Calculations on cementite (CFe3) [Pnma] (uniaxial strain ε = +1% along [001]) with RPBE yield a net moment of 1.45 μB per atom. Experiment gives unstrained CFe3 (cementite, Pnma) a saturation moment per atom of 1.2 μB (291 K, average per Fe atom at 18 C). With DFT (LDA), we obtain for GaIn3P4 [Cm] (-0.75% (001) biaxial strain) (remark: doubtful: the gap is so narrow that the bands may be inverted) a mean electron mass of 0.04 electron masses. Calculations on CdHgS4Zn2 [Cm] with MACE-MPA-0 (machine-learned potential) (remark: without LO-TO splitting) yield a top optical phonon of 302 cm⁻¹. With DFT-PBE, we obtain for Co3Fe5 [Cmmm] an energy of formation of -0.03 eV per atom. Calculations on La3Co2 [R-3] with LAK yield a density of states within about 0.4 eV of the Fermi level of 0.986 states/eV per atom. Calculations on LuNbO4 [P-4m2] (at a pressure of 5 GPa) with DFT-r2SCAN yield a volume of 10.9 Å³ per atom. With MACE-MPA-0 (machine-learned potential), we obtain for C2In2Mn3Ru3 [P4mm] a bulk modulus of 172 GPa. With BLYP, we obtain for Al3BiO6 [R3] a volume of 10.6 Å³ per atom. With PET-OMat-S (machine-learned potential), we obtain for Co2MnPd2 [R3m] a shear modulus (Hill average) of 54.15 GPa, a Young's modulus (Hill average) of 144.4 GPa, an elastic constant C11 of 239.4 GPa, an elastic constant C12 of 94.05 GPa, an elastic constant C13 of 94.09 GPa and an elastic constant C33 of 259.2 GPa. With RPBE, we obtain for C2TaW [Pmm2] (+2% biaxial strain in (001), no Poisson relaxation) a computed band gap of 0.00 eV. With DFT-PBEsol, we obtain for NiSi2Ti [P4/mmm] a volume of 12.4 Å³ per atom. Calculations on CoNiTi2O6 [R3] (+1% uniaxial strain along [0001]) with rigid-ion Morse (force field) yield an energy relative to the unstrained cell of 0.789 meV/atom and a uniaxial stress, positive in tension of 2.391 GPa. With vdW-DF-cx, we obtain for S2Ti [P-3m1] (remark: without LO-TO splitting) a top optical phonon of 374 cm⁻¹. With DFT-PBEsol, we obtain for BaCaYPO6 [F-43m] a hole mass (harmonic mean over directions) of 1.389 m_e. Calculations on Ag2AuIn2 [Aea2] (at a pressure of 4 GPa) with DFT-PBEsol yield a volume of 19.7 Å³ per atom. Calculations on Al3B3N4Sb2 [Cm] with PET-OMAD-S (machine-learned potential) yield an energy of formation of -0.35 eV per atom. Calculations on CdGa4O8Zn [F-43m] with DFT-PBEsol (remark: without LO-TO splitting) yield a top optical phonon of 737 cm⁻¹. Calculations on AlGaIn2O6 [P-6m2] with MACE-MPA-0 (machine-learned potential) yield a volume of 11.6 Å³ per atom. Calculations on InN2Sc [P4/mmm] with DFT-PBEsol (remark: without LO-TO splitting) yield a top optical phonon of 508 cm⁻¹. Calculations on Al5As5In2Sb2 [R3m] with GFN1-xTB (tight binding) yield a lowest optical phonon at the zone centre (negative if imaginary) of -51.18 cm⁻¹. With DFT-PBEsol, we obtain for W3TaGe2Si6 [C2/m] (remark: doubtful: it includes the strain energy of another functional's geometry) an energy of formation of -0.34 eV per atom. With DFT-PBEsol, we obtain for Cd3Li [Pm-3m] a density of states within about 0.2 eV of the Fermi level of 0.337 states/eV per atom, a mean Fermi velocity of 11.88 10⁵ m/s, a shear modulus (Hill average) of 16.80 GPa, a Young's modulus (Hill average) of 45.25 GPa, an elastic constant C11 of 62.06 GPa and an elastic constant C12 of 42.69 GPa. Calculations on matlockite-type BrFSr [P4/nmm] with DFT-PBEsol yield a computed smallest direct gap of 5.022 eV. Calculations on AlBN2 [P-6m2] (at a pressure of 3 GPa) with GW (G0W0 from PBE) yield a computed smallest direct gap of 3.312 eV. With DFT-PBEsol, we obtain for AlAs2Ga2P [P3m1] a mean electron mass of 0.06 electron masses. With GLLB-SC, we obtain for In2Al2PAs3 [Cm] (-2.4% uniaxial strain along [010]) a computed smallest direct gap of 1.626 eV. With DFT (LDA), we obtain for Al2C3Ti5 MAX phase (+3% biaxial strain in (0001), no Poisson relaxation) a density of states within about 0.2 eV of the Fermi level of 0.315 states/eV per atom and a mean in-plane stress, positive in tension of 11.71 GPa. With DFT-PBEsol, we obtain for hcp Ru (-0.5% (0001) biaxial strain) a strain normal to the (0001) plane of 0.278 %. With DFT-PBEsol, we obtain for MoO6W [P4/nmm] (ordered P4/nmm structure with 33% unlike-atom pairs) a volume of 13.9 Å³ per atom. With DFT-r2SCAN, we obtain for AgFeO4Sn [Pmc2_1] a largest spin moment on one atom of 4.140 μB. With DFT-PBEsol, we obtain for HfN3NbV [Imm2] (in the unit cell of HfTiNbN3) a mean distance to the nearest neighbour of 2.128 Å and a mean distance from the V site to its 6 nearest neighbours of 2.178 Å. Calculations on MoSi2-type AlCr2 (uniaxial strain ε = +1% along [110]) with DFT-PBE yield a lattice constant a of 2.967 Å, a lattice constant c of 8.619 Å, a density of 5.734 g/cm³, a mean distance to the nearest neighbour of 2.456 Å, a shortest distance from Cr to its first shell of neighbours of 2.372 Å and a longest distance from Cr to its first shell of neighbours of 2.393 Å. Experiment gives unstrained AlCr2 (C11b, I4/mmm) a = 3.005, c = 8.648 Å. Experiment gives unstrained AlCr2 (I4/mmm) a density of 5.633 g/cm³ (X-ray).